Computed values

HSE06 run on alpha-Pb3V2O8 [C2, monoclinic] finished: calculated bandgap energy = 4.1 eV
HSE06 run on Na3Ga(SO4)3 [R-3, rhombohedral] finished: calculated bandgap energy = 7.0 eV
HSE06 run on TlAgPuS3 [Cmcm, orthorhombic] finished: calculated bandgap energy = 0.9 eV
r²SCAN run on ScMgPt4Si2 [Amm2, orthorhombic] finished: calculated bandgap energy = 0.0 eV
HSE06 run on MFM-300(In) (C16H8In2O10) finished: calculated bandgap energy = 4.4 eV
r2SCAN+rVV10 run on Fr2PoBr4Cl2 [I4/mmm] finished: calculated bandgap energy = 2.9 eV
HSE06 run on stannite Cu2CdSiTe4 [I-42m] finished: calculated bandgap energy = 1.3 eV
HSE06 run on LaIn2PuTe4 [P2/m] finished: calculated bandgap energy = 0.6 eV